Zn2Ga2N2SO in Pm / vdW-DF-C09 / direction-averaged hole mass m_h (harmonic mean): 0.325 m₀